Simulation summary

With DFT-HSE06, we obtain for a hydrogen–hydrogen defect pair (H_i–H_i) in theta-Al2O3 (charge -1, spin 1/2, about C1 symmetry, nucleus: H with 1 O at 1.50 Å, part of the defect and with the most spin) (remark: this charge is never the stable one) an isotropic hyperfine constant a of the ¹H nucleus of 847 MHz, an electron–nuclear dipolar coupling A_dip of ¹H (A∥ = A_iso + 2A_dip) of 9.51 MHz, a spin-up minus spin-down electron count in the atom's Voronoi cell of 0.515 electrons, a net s-electron spin within the atom's projector augmented-wave sphere of 0.221 electrons and a PAW-sphere p spin population of the atom of 0.008 electrons.

With PBEsol on HSE06 geometries, we obtain for a silicon–hydrogen defect pair (Si_Y–H_i) in cubic Y2O3 (space group Ia-3) (charge +1, spin 1/2, on the Y site with 6 O at a mean 2.28 Å, about C1 symmetry, nucleus: H with 1 O at 1.00 Å and 2 Y at 2.64 to 2.71 Å, part of the defect, 2.1 Å from the atom with the most spin) (remark: this charge is never the stable one) an isotropic hyperfine constant a of the ¹H nucleus of 1.45 MHz, an electron–nuclear dipolar coupling A_dip of ¹H (A∥ = A_iso + 2A_dip) of 30.2 MHz and a spin-up minus spin-down electron count in the atom's Voronoi cell of 0.237 electrons.

With DD-PBE0 on HSE06 geometries, we obtain for Ga on Si's site next to interstitial H in 4H-SiC (space group P63mc) (4H polytype, charge -1, spin 1/2, on the quasi-cubic site of Si, about Cs symmetry, nucleus: H with 3 Si at 1.95 to 2.00 Å and 3 C at 2.07 to 2.11 Å, part of the defect and with the most spin) (remark: this charge is never the stable one) an isotropic hyperfine constant a of the ¹H nucleus of 1007 MHz, an electron–nuclear dipolar coupling A_dip of ¹H (A∥ = A_iso + 2A_dip) of 0.63 MHz and a spin-up minus spin-down electron count in the atom's Voronoi cell of 0.466 electrons.

With DD-PBE0 on HSE06 geometries, we obtain for hydrogen at an interstitial site (H_i) in zincblende InP (space group F-43m) (charge 0, spin 1/2, about C3v symmetry, nucleus: H with 1 P at 1.46 Å, part of the defect, 4.48 Å from the atom with the most spin) (remark: this charge is never the stable one) an isotropic hyperfine constant a of the ¹H nucleus of 217 MHz, an electron–nuclear dipolar coupling A_dip of ¹H (A∥ = A_iso + 2A_dip) of 0.71 MHz and a spin-up minus spin-down electron count in the atom's Voronoi cell of 0.110 electrons.

Calculations on a lanthanum–hydrogen defect pair (La_Hf–H_i) in ordered Hf0.5Zr0.5O2 (space group Pc) (polar orthorhombic phase, Hf and Zr in alternate (001) planes, charge -1, spin 1/2, about C1 symmetry, nucleus: H with 1 O at 1.02 Å, 1 Hf at 2.42 Å and 1 La at 2.46 Å, part of the defect, 2.63 Å from the atom with the most spin) with DFT-HSE06 (remark: this charge is never the stable one) yield an isotropic hyperfine constant a of the ¹H nucleus of 22.8 MHz, an electron–nuclear dipolar coupling A_dip of ¹H (A∥ = A_iso + 2A_dip) of 19.4 MHz, a spin-up minus spin-down electron count in the atom's Voronoi cell of 0.240 electrons, a net s-electron spin within the atom's projector augmented-wave sphere of 0.007 electrons and a PAW-sphere p spin population of the atom of 0.014 electrons.